GeAsSe in No. 52, interstitial O by r²SCAN+rVV10 with HSE06 band edges (remark: a lower state may be missing; a further charge may be stable) => highest stable charge state 0.00 e, lowest thermodynamically stable charge state -2 e
reaction Ni(CH2CHCH2)(Cp)* → Ni(CH2CHCH2)* + (Cp)* on Si-terminated NiSi2(111) by r²SCAN+rVV10//rev-vdW-DF2 (remark: the same calculation in rev-vdW-DF2 missed its lab check; DFT didn't follow the whole path) => barrier height from the adsorbed reactant to the transition state 0.59 eV, energy of the activated complex relative to the reactant in the gas phase -1.35 eV